Ca2Au4InAl3 intermetallic (P-4m2), neutral In on the Au site (InAu) (site 1 of 3), supercell size: 30 atoms, reference: pure elements by HSE06 (remark: doubtful: it includes the strain energy of another functional's geometry) → E_f 0.95 eV
W3MoRu12 intermetallic (Pmm2), neutral B interstitial defect (B_i), supercell size: 32 atoms, reference: pure elements by BEEF-vdW (remark: doubtful: it includes the strain energy of another functional's geometry) → E_f 0.39 eV
La2ScTe2S2 (I4/mmm), neutral Te-on-S antisite, 35-atom cell, from the pure elements by LDA (remark: doubtful: it includes the strain energy of another functional's geometry) → E_f 2.26 eV
GeSiO4 (I41md), neutral O vacancy (VO) (next to 2 Ge and 1 Si), supercell size: 48 atoms, reference: pure elements by r2SCAN → E_f 5.40 eV
Mg2AuZn3 intermetallic (Fmmm), neutral Au on the Mg site (AuMg) (next to 2 Au, 2 Mg and 10 Zn), supercell size: 36 atoms, reference: pure elements by r2SCAN (remark: doubtful) → E_f 0.29 eV
V7Zn intermetallic (R-3m), neutral vanadium vacancy (Vac_V) (next to 7 V and 1 Zn), 32-atom simulation cell, Zn-rich chemical potentials by r2SCAN → E_f 2.45 eV
Pd7Cu3 (C2/m), neutral Pd vacancy (site 2 of 4), 30-atom cell, Pd-rich by r2SCAN → E_f 1.33 eV
Mg2MnSe3 (magnesium manganese selenide) (Cm), neutral Se vacancy (VSe) (next to 2 Mg and 2 Mn), supercell size: 30 atoms, reference: pure elements by BLYP (remark: not the ground state; doubtful: it includes the strain energy of another functional's geometry) → E_f 4.02 eV
TiNbMo2Al12 (I4/mmm), neutral Al vacancy (next to 8 Al and 4 Mo), 32-atom cell, from the pure elements by HSE06 (remark: doubtful: it includes the strain energy of another functional's geometry) → E_f 0.90 eV
Cd2HfSnO6 (cadmium hafnium tin oxide) (R3), neutral Li interstitial defect (Li_i), supercell size: 30 atoms, reference: pure elements by r2SCAN → E_f 0.72 eV
In5GaAs3Sb3 (P3m1), neutral In vacancy (site 1 of 5), 36-atom cell, from the pure elements by PBEsol (remark: doubtful) → E_f 1.44 eV
Zr3Nb3C2N4 (P4mm), neutral Zr vacancy (VZr) (site 3 of 3), supercell size: 48 atoms, reference: pure elements by r2SCAN → E_f 3.41 eV
Ga2AlTe3 (C2/m), neutral O interstitial, 36-atom cell, from the pure elements by SevenNet-0+D3(BJ) (machine-learned potential) → E_f -3.33 eV
TiTa3O6 (titanium tantalum oxide) (R-3), neutral Ta self-interstitial (Ta_i), supercell size: 40 atoms, reference: pure elements by r2SCAN+D3(BJ) → E_f 3.40 eV
Ca2BiSbO6 (R3), neutral O vacancy (VO) (4-fold site), supercell size: 40 atoms, reference: pure elements by MACE-MPA-0 (machine-learned potential) → E_f 3.90 eV
Ta2WCN2 (P3m1), neutral N vacancy (VN) (next to 6 Ta), supercell size: 24 atoms, reference: pure elements by HSE06 (remark: doubtful: it includes the strain energy of another functional's geometry) → E_f 4.96 eV
Au2BrI (Cmme), neutral I self-interstitial (I_i), supercell size: 32 atoms, reference: pure elements by HSE06+D3(BJ) (remark: doubtful: it includes the strain energy of another functional's geometry) → E_f 1.29 eV
In7GaAsSb7 (P1), neutral In vacancy (VIn) (site 5 of 7), supercell size: 48 atoms, reference: pure elements by BEEF-vdW (remark: doubtful: it includes the strain energy of another functional's geometry) → E_f 1.97 eV
FeNi9Zn2 (P4/mmm), neutral Fe-on-Zn antisite, 48-atom cell, from the pure elements by MACE-MPA-0 (machine-learned potential) → E_f 0.02 eV
YSc4AlN6 (yttrium scandium aluminum nitride) (P3m1), neutral Y vacancy (VY), supercell size: 48 atoms, reference: pure elements by MACE-MPA-0 (machine-learned potential) → E_f 6.28 eV
BaSn2Ge2 (barium tin germanide) (I4/mmm), neutral Ge on the Sn site (GeSn), supercell size: 25 atoms, reference: pure elements by PBEsol → E_f 0.19 eV
Ti2Sn3SSe9 (P1), neutral Sn vacancy (VSn) (site 2 of 3), supercell size: 30 atoms, reference: pure elements by MS-PBEl (remark: doubtful: it includes the strain energy of another functional's geometry) → E_f 2.81 eV
Nb2Sn2S7Se (P3m1), neutral S vacancy (VS) (site 6 of 7), supercell size: 36 atoms, reference: pure elements by BEEF-vdW (remark: doubtful: it includes the strain energy of another functional's geometry) → E_f 2.00 eV
PtPdAl intermetallic (Pnma), neutral Al vacancy (VAl), supercell size: 24 atoms, reference: pure elements by OFR2 (remark: doubtful: it includes the strain energy of another functional's geometry) → E_f 3.18 eV
CsCdVCl6 (cesium cadmium vanadium chloride) (P312), neutral H interstitial defect (H_i), supercell size: 27 atoms, reference: pure elements by r2SCAN+D3(BJ) (remark: doubtful: the cells may be in different spin or electronic states, so their differences needn't come from the stated change) → E_f 0.17 eV
Ag2CuSnTe4 (silver copper tin telluride) (I-42m), neutral H interstitial defect (H_i), supercell size: 32 atoms, reference: pure elements by r2SCAN → E_f 0.49 eV
In2GaAlP4 (indium gallium aluminum phosphide) (Pc), neutral Al self-interstitial (Al_i), supercell size: 32 atoms, reference: pure elements by HSE06 (remark: doubtful: it includes the strain energy of another functional's geometry) → E_f 3.28 eV
Ti5Nb5Si6 (titanium niobium silicide) (Cm), neutral Nb vacancy (VNb) (next to 6 Nb, 5 Si and 4 Ti), supercell size: 48 atoms, reference: pure elements by HSE06 (remark: doubtful: it includes the strain energy of another functional's geometry) → E_f 3.42 eV
Ti3VSi2Ge2 (Pmmm), neutral vanadium on the Ti site (site 2 of 3), supercell size: 32 atoms, reference: pure elements by r2SCAN+D3(BJ) → E_f 0.66 eV
FrCdCl3 (Pm-3m), neutral Fr vacancy, 40-atom cell, from the pure elements by PBEsol → E_f 5.32 eV
GaAl3As2Sb2 (P-4m2), neutral Ga interstitial, 32-atom cell, from the pure elements by PBEsol → E_f 1.77 eV
SrTeO4 (C2/c), neutral O vacancy (VO) (next to 1 Te), supercell size: 24 atoms, reference: pure elements by revTPSS (remark: doubtful: it includes the strain energy of another functional's geometry) → E_f 1.42 eV